First-principles data

- Zr2Cu(110) slab [I4/mmm, tetragonal], 9.0 Å thick film: DFT (PBEsol) mean distance to the nearest neighbour 2.743 Å, distance between the film's outermost nuclei 6.625 Å, shortest distance between two atoms 2.715 Å
- GaLa3(111) slab [Pm-3m, cubic], 5.7 Å thick film: DFT (PBE) mean distance to the nearest neighbour 3.148 Å, distance between the film's outermost nuclei 2.798 Å, shortest distance between two atoms 3.148 Å
- Sc4AlInN6 [C2/m], (010) surface, 9.4 Å film: DFT (r2SCAN) mean distance to the nearest neighbour 2.066 Å, distance between the film's outermost nuclei 7.732 Å, shortest distance between two atoms 1.927 Å
- lutetium(III) nitride, slab model of the (001) surface, ~10 Å thick, outermost Lu replaced by Ti: DFT (PBE) mean distance to the nearest neighbour 2.088 Å, height between the outermost atoms 6.763 Å, distance from a replaced site to the nearest atom of the rest of the film 1.963 Å
- CoAgAl2 [P4/mmm], (110) surface, 4.1 Å film: DFT (PBE) mean distance to the nearest neighbour 2.535 Å, distance between the film's outermost nuclei 2.210 Å, shortest distance between two atoms 2.431 Å
- ordered TaTe1.25S0.75, 2D sheet: DFT (PBEsol) mean distance to the nearest neighbour 2.575 Å, height between the outermost atoms 3.993 Å, lattice constant a 6.948 Å, lattice constant b 12.16 Å, mean distance from S to its 3 nearest neighbours 2.428 Å, mean distance from Te to its 3 nearest neighbours 2.809 Å
- beta-AgLi(110) slab [Pm-3m, cubic], 8.9 Å thick film: DFT (r2SCAN) mean distance to the nearest neighbour 2.713 Å, distance between the film's outermost nuclei 7.291 Å, shortest distance between two atoms 2.670 Å
- chalcopyrite AgInSe2 [I-42d], (110) surface, 6.6 Å film: DFT (PBE) mean distance to the nearest neighbour 2.582 Å, distance between the film's outermost nuclei 5.049 Å, shortest distance between two atoms 2.535 Å
- NiPtSi2(110) slab [P4mm, tetragonal], 6.9 Å thick film: DFT-LDA mean distance to the nearest neighbour 2.338 Å, distance between the film's outermost nuclei 4.722 Å, shortest distance between two atoms 2.285 Å
- W4Mo [R-3m], (0001) surface, 4.5 Å film: DFT (PBEsol) mean distance to the nearest neighbour 2.478 Å, distance between the film's outermost nuclei 3.154 Å, shortest distance between two atoms 2.421 Å
- PdTiSi2(010) slab [Pmc21, orthorhombic], 4.8 Å thick film: DFT (PBEsol) mean distance to the nearest neighbour 2.412 Å, distance between the film's outermost nuclei 3.966 Å, shortest distance between two atoms 2.352 Å
- dilithium cuprate(010) slab [Immm, orthorhombic], 3.7 Å thick film: DFT (PBEsol) mean distance to the nearest neighbour 1.883 Å, distance between the film's outermost nuclei 1.847 Å, shortest distance between two atoms 1.868 Å
- BiYNa(100) slab [I4/mmm, tetragonal], 9.6 Å thick film: DFT (PBEsol) mean distance to the nearest neighbour 3.134 Å, distance between the film's outermost nuclei 7.564 Å, shortest distance between two atoms 3.072 Å
- ordered Hf0.5Ti0.5Si(010) slab [Pmn21, orthorhombic], 6.6 Å thick film: DFT (PBEsol) mean distance to the nearest neighbour 2.465 Å, distance between the film's outermost nuclei 5.021 Å, shortest distance between two atoms 2.389 Å
- W2RuZr3Si3, slab model of the (010) surface, ~12 Å thick ({10-10} of the parent hexagonal lattice), outermost Si replaced by C: DFT (PBE) mean distance to the nearest neighbour 2.408 Å, height between the outermost atoms 10.24 Å, distance from a replaced site to the nearest atom of the rest of the film 2.068 Å
- FeLiP(100) slab [P4/nmm, tetragonal], 9.2 Å thick film: DFT (PBE) (remark: doubtful) mean distance to the nearest neighbour 2.321 Å, distance between the film's outermost nuclei 7.396 Å, shortest distance between two atoms 2.138 Å
- AgIrSi2(100) slab [Pmn21, orthorhombic], 7.1 Å thick film: DFT (PBEsol) mean distance to the nearest neighbour 2.377 Å, distance between the film's outermost nuclei 5.708 Å, shortest distance between two atoms 2.298 Å
- W [Im-3m], (111) surface, 4.6 Å film: DFT (PBE) mean distance to the nearest neighbour 2.500 Å, distance between the film's outermost nuclei 3.160 Å, shortest distance between two atoms 2.441 Å
- α-aluminium(001) slab, 16.1 Å thick film: DFT (r2SCAN) mean distance to the nearest neighbour 2.803 Å, distance between the film's outermost nuclei 13.83 Å, shortest distance between two atoms 2.793 Å
- ordered CdS0.5Se0.5(11-20) slab [P3m1, trigonal], 4.3 Å thick film: DFT (PBE) mean distance to the nearest neighbour 2.508 Å, distance between the film's outermost nuclei 2.724 Å, shortest distance between two atoms 2.474 Å
- CoFeBeSi(110) slab [F-43m, cubic], 3.8 Å thick film: DFT (PBEsol) (remark: doubtful) mean distance to the nearest neighbour 2.255 Å, distance between the film's outermost nuclei 1.995 Å, shortest distance between two atoms 2.239 Å
- mackinawite (FeS) [P4/nmm], sheet, 1 layer: rVV10 mean distance to the nearest neighbour 2.185 Å, height between the outermost atoms 2.472 Å, lattice constant a 3.603 Å
- hcp Ru [P63/mmc], (0001) surface, 10.7 Å film: DFT (PBE) mean distance to the nearest neighbour 2.610 Å, distance between the film's outermost nuclei 8.446 Å, shortest distance between two atoms 2.596 Å
- HgTe [F-43m], (110) surface, 9.2 Å film: DFT (PBEsol) mean distance to the nearest neighbour 2.764 Å, distance between the film's outermost nuclei 7.409 Å, shortest distance between two atoms 2.756 Å
- GaInSeTe [Cm, monoclinic], 2D sheet, N = 3 layers: PBE+D3(BJ) mean distance to the nearest neighbour 2.595 Å, height between the outermost atoms 22.68 Å, mean spacing of the layers 8.524 Å
- In6Te3Se2S [Cm, monoclinic], 2D sheet, 1L: PBE+D3(BJ) mean distance to the nearest neighbour 2.717 Å, height between the outermost atoms 12.85 Å, lattice constant a 4.200 Å, lattice constant b 11.59 Å
- Nb2GeSe(100) slab [Imm2, orthorhombic], 5.2 Å thick film: DFT (PBE) mean distance to the nearest neighbour 2.573 Å, distance between the film's outermost nuclei 3.416 Å, shortest distance between two atoms 2.448 Å
- CdPbSSe(10-10) slab [P63mc, hexagonal], 10.7 Å thick film: DFT (r2SCAN) mean distance to the nearest neighbour 2.657 Å, distance between the film's outermost nuclei 11.81 Å, shortest distance between two atoms 2.518 Å
- WNbTe4 [Cm, monoclinic], 2D sheet, 1L: rVV10 mean distance to the nearest neighbour 2.783 Å, height between the outermost atoms 3.874 Å, lattice constant a 3.640 Å, lattice constant b 6.308 Å
- ZnO [F-43m], (110) surface, 6.5 Å film: DFT (PBEsol) mean distance to the nearest neighbour 1.899 Å, distance between the film's outermost nuclei 4.871 Å, shortest distance between two atoms 1.854 Å
- SnCuAg2(100) slab [Pmmn, orthorhombic], 4.7 Å thick film: DFT (PBE) mean distance to the nearest neighbour 2.814 Å, distance between the film's outermost nuclei 2.603 Å, shortest distance between two atoms 2.807 Å
- HfSiC2 [R3m], (11-20) surface, 6.6 Å film: DFT (r2SCAN) mean distance to the nearest neighbour 1.913 Å, distance between the film's outermost nuclei 5.251 Å, shortest distance between two atoms 1.811 Å